{"formula": "clean (110) surface of tungsten in comparison with amorphous SiO₂ bearing 4.1 OH per square nanometer", "case": "initial uptake of MoOCl4 after the inhibitor aniline (100 Pa; a full layer wherever it stays), precursor at 10 Pa", "xc": "transition-state theory on r2SCAN+rVV10 (no better than guessing on published processes)", "remark": "this method missed its lab check on sticking probabilities; first steps on ideal surfaces, not a film's selectivity; one patch of a glass that a learned potential made; the slab has a lower form; this approach missed its lab check on selectivity; uptake on W(110) may be too high", "log10(R_W(110)/R_SiO₂) for uptake at 250 °C": 1.2, "log10(R_W(110)/R_SiO₂) for uptake at 400 °C": 1.8, "log10(R_W(110)/R_SiO₂) for uptake at 550 °C": 2.3}